First-principles data

Within vdW-DF2, CrMoP2 (P-6m2, hexagonal) (4/4 SL) (remark: doubtful: it includes the strain energy of another functional's geometry) is found to have an energy of formation of -0.23 eV/atom.

NiSnN2 (I-42d, tetragonal) was studied in SevenNet-l3i5 (machine-learned potential), where its energy of formation equals 0.40 eV/atom.